DFT results

According to PET-OMat-S (machine-learned potential), rhombohedral Mg2HgZnS4 (space group R3m, No. 160) (10% unlike-species pairs, R3m ordering) has an energy per atom referenced to the R3m-ordered phase with 20% unlike pairs of -0.162 meV per atom. At the PET-OMAD-S (machine-learned potential) level, rhombohedral GaAl2B2Sb5 (space group R3m, No. 160) (10% unlike-species pairs, R3m ordering) shows an energy per atom referenced to the R3m-ordered phase with 20% unlike pairs of 1.506 meV per atom. According to SCAN+rVV10, MgBe2Zn2S5 (space group R3m) (R3m order with 10% unlike pairs) (remark: doubtful: it includes the strain energy of another functional's geometry) has an energy per atom referenced to the R3m-ordered phase with 20% unlike pairs of -4.004 meV per atom. According to PET-OMat-S (machine-learned potential), rhombohedral Cd2HgZn2Te5 (space group R3m, No. 160) (10% unlike-species pairs, R3m ordering) has an energy per atom referenced to the R3m-ordered phase with 20% unlike pairs of -0.614 meV per atom. At the SCAN+rVV10 level, rhombohedral Al5N2PAs2 (space group R3m, No. 160) (40% unlike-species pairs, R3m ordering) (remark: doubtful: it includes the strain energy of another functional's geometry) shows an energy per atom referenced to the R3m-ordered phase with 20% unlike pairs of 0.296 meV per atom. At the PET-MAD-S 1.6 (machine-learned potential) level, Ge4SSeTe2 (space group R3m) (R3m order with 10% unlike pairs) shows an energy per atom referenced to the R3m-ordered phase with 20% unlike pairs of -1.760 meV per atom. At the rVV10 level, W2S3Se (space group R3m) (R3m order with 15% unlike pairs) shows an energy per atom referenced to the R3m-ordered phase with 20% unlike pairs of 1.140 meV per atom. At the r2SCAN level, rhombohedral ScIn2Al2N5 (space group R3m, No. 160) (40% unlike-species pairs, R3m ordering) shows an energy per atom referenced to the R3m-ordered phase with 20% unlike pairs of -9.036 meV per atom. According to HSE06, rhombohedral MgCdHg2Se4 (space group R3m, No. 160) (10% unlike-species pairs, R3m ordering) has an energy per atom referenced to the R3m-ordered phase with 20% unlike pairs of -0.744 meV per atom. At the PBEsol level, rhombohedral TaNb2WC4 (space group R3m, No. 160) (10% unlike-species pairs, R3m ordering) (remark: doubtful) shows an energy per atom referenced to the R3m-ordered phase with 20% unlike pairs of 10.56 meV per atom. According to PBEsol, rhombohedral Ge4S2SeTe (space group R3m, No. 160) (30% unlike-species pairs, R3m ordering) (remark: doubtful: it relaxed to a cell whose proportions differ from the given one's by over 8%) has an energy per atom referenced to the R3m-ordered phase with 20% unlike pairs of 0.216 meV per atom.